DFT-r2SCAN gives the neutral O vacancy (V(O)) in CdMn2O4 [I41/amd, No. 141] a change in net spin moment caused by a single vacancy of 0.00 μ_B.